Crystal, Symmetry, Case, Functional, Remark, Result
ZrC, Fm-3m, "dissolved Pt, rich limits set by the pure elements or spontaneous vacancies, ignoring other compounds", r²SCAN, not checked against measurements, "equilibrium activation energy for diffusion by the interstitial mechanism, relative to its most stable site (Zr-rich limit) 6.20 eV; equilibrium activation energy for diffusion by the interstitial mechanism, relative to its most stable site (C-rich limit) 5.27 eV"
CoSi2, Fm-3m, "dissolved Be, rich limits set by the pure elements or spontaneous vacancies, ignoring other compounds", PBEsol on r²SCAN geometries, not checked against measurements, "equilibrium activation energy for diffusion by the interstitial mechanism, relative to its most stable site (Co-rich limit) 2.54 eV; equilibrium activation energy for diffusion by the interstitial mechanism, relative to its most stable site (Si-rich limit) 3.11 eV"